KSr3Cu4Cl12 (R32) by r²SCAN+U+rVV10 => E_f -1.7 eV/atom
triclinic Sn2NpNaCl8 (P-1) by r²SCAN+U => E_f -1.7 eV/atom
Lu5Pd2Sb (I4/mcm) by r²SCAN => E_f -0.8 eV/atom
Sc2Ni5GaB2 (P4/mbm) by r²SCAN => E_f -0.5 eV/atom
RaPdTeO6 (P312) by r²SCAN => E_f -1.5 eV/atom
trigonal MnS2 (manganese disulphide) (P-3m1) by r²SCAN+rVV10 => E_f -0.8 eV/atom; vs lab value: MnS2 (hauerite, Pa-3): formation enthalpy -223.8 kJ/mol (298 K)
tetragonal NiRbP (P4/nmm) by r²SCAN+rVV10 => E_f -0.5 eV/atom
orthorhombic InPd9La2 (Cmmm) by r²SCAN => E_f -0.7 eV/atom
Cr2RhTe6 (P-31m) by r²SCAN+rVV10 => E_f -0.4 eV/atom
monoclinic InMnSrCl5 (C2/c) by r²SCAN+U+rVV10 => E_f -1.8 eV/atom
monoclinic C10H8CoN14 (C2/c) by r²SCAN+rVV10 => E_f 0.1 eV/atom
tetragonal HgSb2 (I41/amd) by r²SCAN+rVV10 => E_f 0.1 eV/atom
monoclinic Sn2Cs2SeS2 (C2/m) by r²SCAN+rVV10 => E_f -0.9 eV/atom
tetragonal Zr5Mg (P4/mmm) by r²SCAN => E_f 0.0 eV/atom
anti-ThCr2Si2-type Ce2BiO2 (I4/mmm) by r²SCAN => E_f -2.9 eV/atom
monoclinic Bi2Pd2Sr (C2/m) by r²SCAN+rVV10 => E_f -0.6 eV/atom
tetragonal SnIn (P4/mmm) by r²SCAN => E_f 0.1 eV/atom
tetragonal SnAuCa2 (P4/mmm) by r²SCAN => E_f -0.8 eV/atom
monoclinic In5Br3Cl2 (C2/m) by r²SCAN+rVV10 => E_f -0.8 eV/atom
NaMo3O8 (C2/m) by r²SCAN+U => E_f -2.0 eV/atom
orthorhombic Sr4SbAsN (Cmcm) by r²SCAN+rVV10 => E_f -1.1 eV/atom
La5NiAg2 (Pbam) by r²SCAN => E_f -0.2 eV/atom
AgZn6Ga12 (R-3) by r²SCAN => E_f 0.1 eV/atom
tetragonal IrMo3V4 (P4/mmm) by r²SCAN => E_f -0.3 eV/atom
half-Heusler yttrium palladium bismuthide by r²SCAN => E_f -1.1 eV/atom
trigonal Pu2BaO6 (P-31m) by r²SCAN => E_f -3.1 eV/atom
cubic RhV3N (Pm-3m) by r²SCAN => E_f -0.8 eV/atom
monoclinic Y2LaCaSb4 (P2/m) by r²SCAN+rVV10 => E_f -1.3 eV/atom
triclinic C28H32Br2CuN8O2 (P-1) by r²SCAN+rVV10 => E_f -0.1 eV/atom
cubic VMgRbO4 (F-43m) by r²SCAN => E_f -2.6 eV/atom
monoclinic Ag6Pd2Mg (C2/m) by r²SCAN => E_f -0.2 eV/atom
rhombohedral RbNa3N4O12 (R32) by r²SCAN => E_f -1.0 eV/atom